compound & case & theory & remark & result \\
\hline
4H-carborundum & C–Ti complex (Cᵢ–Ti(Si)), 4H polytype, charge -1, spin 1/2, on the quasi-cubic site of Si, about Cs symmetry, nucleus: C with 1 C at 1.38 Å, 2 Si at 1.80 to 1.81 Å and 1 Ti at 2.08 Å, 1.38 Å from the atom with the most spin & DD-PBE0 on HSE06 geometries & - & isotropic ¹³C hyperfine coupling a -14.7 MHz; axial ¹³C hyperfine coupling b (A∥ = a + 2b) 7.90 MHz; net spin on the atom (in its Voronoi cell) 0.069 electrons \\
cubic diamond (carbon) & substitutional Zn impurity (Zn(C)), charge +1, spin 3/2, about Td symmetry, nucleus: C with 4 C at 1.50 to 1.55 Å, 1.5 Å from the atom with the most spin, mean of 12 alike & r2SCAN on HSE06 geometries & in a test radical the isotropic part was over 25% off the all-electron value & isotropic ¹³C hyperfine coupling a -3.47 MHz; axial ¹³C hyperfine coupling b (A∥ = a + 2b) 1.09 MHz \\